Q: What does HSE06@PBE give for a (11-20)-oriented AlBN₂ surface (R3m) (4.3 Å slab)?
A: The computed smallest direct gap is 2.416 eV.

Task: estimate the PBE0@PBE result for a (100)-oriented BaHfTe₃ surface (Pnma) (8.0 Å slab).
Answer: computed smallest direct gap 2.359 eV